Simulation summary

When Cd$_{4}$SSe$_{2}$Te (P$\bar{4}$2m) is calculated with PW91, the bulk modulus K is 46 GPa.

We ran GGA-PBEsol on AuFe$_{6}$Pt (P4/mmm) (under uniaxial strain of -0.75% in the [110] direction) and found that its V/N is 12.6 Å^3/atom.

When white tin (Sn) (under biaxial strain of -1% in the (001) plane) is calculated with GFN1-xTB (tight binding), the strain energy per atom is 3.676 meV/atom and the ⟨σ$_{∥}$⟩ (tension positive) is -2.728 GPa.

We ran PET-OMAD-S (machine-learned potential) on C$_{2}$GePb$_{3}$ (P3m1) and found that its formation enthalpy is 1.16 eV per atom.

We ran DFT-LDA on SnC (Fm-3m) (remark: doubtful: it includes the strain energy of another functional's geometry) and found that its relative total energy (Imm2 phase taken as zero) is 196.1 meV/atom.

We ran GGA-PBE on Cd$_{2}$SSe (Pmn2$_{1}$) and found that its V/N is 27.9 Å^3/atom.

We ran GGA-PBE on NiPd (P$\bar{6}$m2) (+1.5% biaxial strain in (10$\bar{1}$0), no Poisson relaxation) and found that its mean distance to the closest neighbouring atom is 2.660 Å, its d$_{min}$(Ni–first shell) is 2.660 Å and its d$_{max}$ from Ni to its first coordination shell is 2.746 Å.

We ran rev-vdW-DF2 on InAgO (Pma2) (-1.6% uniaxial strain along [010]) and found that its V/N is 19.1 Å^3/atom.

We ran GGA-PBEsol on α-Ti (under biaxial strain of -0.8% in the (10$\bar{1}$0) plane) and found that its near-Fermi-level density of states (DOS, window half-width ≈ 0.2 eV) is 1.019 states/eV per atom and its mean Fermi speed is 2.668 10⁵ m/s.

We ran GGA-PBEsol on orthorhombic tridymite (O$_{2}$Si) (C222$_{1}$) (under uniaxial strain of +1.5% in the [100] direction) and found that its calculated E$_{g}$ is 5.55 eV. As measured, unstrained O2Si (phase not stated) has a band gap of 9.0 eV (indirect).

We ran PET-OMAD-S (machine-learned potential) on HfN$_{2}$Zr (P$\bar{6}$m2) (under biaxial strain of +2.4% in the (0001) plane) and found that its V/N is 12.0 Å^3/atom.

When thortveitite-type Ge$_{2}$In$_{2}$O$_{7}$ (under uniaxial strain of -1% in the [010] direction) is calculated with HSE06@PBE, the calculated E$_{g}$ is 3.76 eV. As measured, unstrained Ge2In2O7 (C2/m) has a band gap of 4.43 eV.